crystal	symmetry	case	method	remark	result
CH2-bridged silicon dimer with H3CO (left) and H (right) terminations at +1.5% strain	-	-	VASP (PBE, half hole)	-	O 1s core-level shift -0.11 eV; ΔBE(Si 2p, left atom) 1.12 eV
Cs2GeI4	I4/mmm	(211) surface	optB86b-vdW	-	γ_surf 0.22 J/m2
Na3BaLaO4	P21/m	element: Na, temperature: 600, vacancies: 2	PET-MAD, by classical dynamics	an upper limit	log₁₀ Na-ion conductivity (or upper bound) at 600 K with 2% Na vacancies from MD with a universal interatomic potential -0.65 S/cm
L12 Pt3In	-	(111) surface plane	GGA-PBE	-	work function 4.87 eV
Th2Sn	P63/mmc	(11-20) surface plane	GGA-PBE	-	work function 3.41 eV
Ag Σ5(310) GB + Hf	-	-	our DFT code (PBE)	-	work per unit area to separate the interface into two free surfaces 1.47 J/m2; segregation energy of the most weakly bound solute -0.253 eV; excess free volume per unit boundary area 1.06 Å
0.68 µm of AlInP2, doped to 1e15 cm⁻³	-	-	golden-rule ionisation rates on PBE orbitals with energies matched to HSE06	-	electron threshold energy for impact ionization 3.73 eV
SrBe2N2	P-3m1	-	r²SCAN	-	modulus of elasticity in shear 112 GPa; Young modulus 266 GPa
YAlO3	Imma	(100) surface plane	r²SCAN	-	γ_surf 1.76 J/m2
IrSnSb	F-43m	-	r²SCAN	-	density 10.96 g cm⁻³; formation energy with respect to competing phases 136 meV/atom; cohesive energy 4.54 eV per atom; density of states at the Fermi energy 0.45 per eV per atom
Li3ScBr6	C2	-	HSE	-	ΔH_f -1.76 eV per atom
Na3Tb5Cl18	P-6	-	r2SCAN+rVV10	-	V/N 22.5 Å³/atom
CrZrO5	P4/n	-	r2SCAN+rVV10	-	ΔH_f -2.54 eV per atom
RbSnBr3	P4/mbm	-	HSE	-	calculated lowest direct bandgap 1.09 eV
CdTh(AsO4)2	I-4m2	-	r2SCAN+rVV10	-	V/N 13.7 Å³/atom
MgTeO4	Cmmm	-	HSE	-	calculated lowest direct bandgap 2.80 eV
TmRhSi3	I4mm	interstitial H	r²SCAN	4f moments left out	binding energy (BE) of one additional H atom -0.73 eV; volume change on inserting one H atom 4.9 Å^3; change in total magnetization of the cell upon insertion of one H atom 0.00 μB
Rb4ThO4	P-421c	-	HSE	-	calculated band gap 3.39 eV
K3ScV2O8	P-3m1	-	r²SCAN	-	self-trapping energy of the hole polaron 0.62 eV; single-particle level of the hole polaron measured from the VBM 1.57 eV
BaNiGe	Pnma	(001) surface	RPBE	-	N adsorption energy (RPBE) 0.27 eV
Mg center in GaN	-	-	HSE06 momentum matrix elements and transition energies	-	radiative electron capture coefficient 2.33 10⁻¹³ cm³/s
Ga-doped (10^19.95 cm⁻³) GeSi with x_Si = 37% and a growth temperature of 800 °C	-	-	VASP (PBEsol with hybrid band edges)	in holes, at the solubility limit	log10 of the doping limit in cm⁻³ 20.25
ReAlSi	Pnma	-	r²SCAN	-	density 9.95 g cm⁻³; formation energy with respect to competing phases 44 meV/atom; cohesive energy 5.70 eV per atom
AcB4O6N	Pmn21	(010) surface plane	r²SCAN	-	γ_surf 0.88 J/m2